Simulation summary

Task: estimate the LDA result for monoclinic Rh1 Si2 Ti2 (C2/m, no. 12).
Answer: density of states within about 0.2 eV of the Fermi energy 0.699 states/eV per atom